Computed values

1. CoThSi3 [I4mm], (101) facet, NSP calculation: r2SCAN meta-GGA surface energy σ 1.7 J/m2
2. Sr3Pr4O9 [P-3m1]: r2SCANh mean atomic volume 17 Å3/atom
3. Hf2ZrGe3Sb2Te [P4/nmm]: r2SCAN+rVV10 mean atomic volume 21 Å3/atom
4. IrRuFeGe [P4/nmm]: r2SCAN meta-GGA shear modulus G 70 GPa, modulus of elasticity 192 GPa
5. K2TiO3 [Cmcm]: r2SCAN meta-GGA stabilization energy due to electron self-trapping 0.59 eV, electron polaron level depth (E_CBM − ε_pol) 1.57 eV, depth of the small electron polaron state localised on titanium 1.57 eV
6. BiMnO(PO4) [P21/c]: r2SCAN+U D_calc 5.77 g/cc, formation energy with respect to competing phases -11 meV per atom
7. MoB2O6 [Pmn21]: r2SCAN+U ΔEf -2.3 eV atom⁻¹
8. Sc4GeP2Se [P4/mmm], (001) facet: the study of adsorption in HSE06 (starting from r2SCAN's structures) (remark: on one of two sides that nearly tie) HSE06 adsorption energy of CO -0.59 eV, difference in adsorption energy (H minus CO) at the HSE06 level 0.64 eV
9. NaNi2Ge2 [I4/mmm], (103) surface, no spin: r2SCAN meta-GGA surface energy σ 0.8 J/m2
10. Pd8Ba8O23 [P-1], NSP calculation: r2SCAN meta-GGA mean atomic volume 15 Å3/atom
11. Al2AgNaO4 [Pc]: HSE06 hybrid DFT calculated energy gap 3.3 eV
12. NaGa5S8 [P-42m]: HSE06 hybrid DFT calculated energy gap 2.7 eV
13. RhPt2Sn4 [R-3m]: r2SCAN meta-GGA D_calc 10.98 g/cc, formation energy with respect to competing phases 32 meV per atom, cohesive energy (E_coh) 4.72 eV atom⁻¹, D(EF) 0.34 per eV per atom
14. ZrC8 [P6/mmm]: r2SCAN meta-GGA (remark: the magnetic order is undecided) maximum local moment m_max 0.37 μ_B, spontaneous magnetization 0.00 T, absolute spin polarisation at the Fermi level 0.00 %, energetic preference for ferromagnetism over the lowest-lying alternative ordering -3 meV per magnetic atom
15. Ir2Ru5V [Amm2]: r2SCAN meta-GGA root-mean-square Fermi speed ⟨v_F²⟩^(1/2) 5.28 10⁵ m/s, ħω_p,a 4.55 eV, plasma frequency ωp along b 5.62 eV, plasma frequency along the c axis 5.66 eV
16. Re2RuN [P-6m2], (0001) surface: r2SCAN meta-GGA E_vac − EF 5.7 eV
17. CsAg4Sb2 [R-3m]: r2SCAN+rVV10 mean atomic volume 27 Å3/atom
18. WPbTe3 [P-1]: DFT-LDA D_calc 9.31 g/cc, D(EF) 0.16 per eV per atom
19. ZnYAsS [P3m1]: HSE06 hybrid DFT magnetic moment per atom 0.0 μB per atom
20. GaPt2GeSe8 [C2/m]: r2SCAN+D4 incompressibility 54 GPa
21. tribasic magnesium phosphate [P21/c]: HSE06 hybrid DFT calculated energy gap 6.6 eV
22. scheelite-type barium molybdate, (114) facet: r2SCAN meta-GGA surface energy σ 0.6 J/m2
23. orthorhombic tin(II) selenide [Pnma]: r2SCAN+rVV10 D_calc 6.04 g/cc, formation energy with respect to competing phases -91 meV per atom, cohesive energy (E_coh) 3.56 eV atom⁻¹ [expt.: density 6.18 g/cm³ (theoretical (fully dense) density), cohesive energy 619 kJ/mol (heats of formation)]
24. AlRu2Si [P4/mmm], (103) facet: r2SCAN meta-GGA E_vac − EF 4.5 eV
25. Ti7C6 [P-1], (2-15) surface: r2SCAN meta-GGA E_vac − EF 4.0 eV
26. La2NS [P63/mmc], (10-10) surface: r2SCAN meta-GGA surface energy σ 0.8 J/m2
27. gallium(II) telluride [P-3m1], wavelength: 850, thickness: 1000, diameter: 30, bias: 2, gap: HSE06, bands: semilocal: HSE06, with r2SCAN's spin-orbit correction calculated bandgap of the photodiode absorber 1.19 eV
28. Mg2Sr4Sb2S3 [P-3m1]: r2SCAN+rVV10 ΔEf -1.7 eV atom⁻¹
29. Cu4Y5Sb3 [P-3m1]: r2SCAN meta-GGA calculated energy gap 0.0 eV
30. NiTaAs [Pnma], (112) facet, NSP calculation: r2SCAN meta-GGA E_vac − EF 4.5 eV
31. Pd7Fe2 [P-31m], (0001) facet: r2SCAN meta-GGA surface energy σ 1.3 J/m2
32. MgCd2P2 [P-3m1]: HSE06 hybrid DFT calculated minimum direct energy gap 1.24 eV, calculated fundamental gap including spin–orbit effects 0.95 eV